Simulation summary

[HSE] β-gallium oxide (No. 12), substitutional Fe on the Ga site (Fe_Ga), Ga_oct site, q = +1, 2 unpaired electrons: on-site force constant of Fe (softest direction) = 26.9 eV/Å², on-site force constant of Fe (intermediate direction) = 30.1 eV/Å², on-site force constant of Fe (stiffest direction) = 32.1 eV/Å²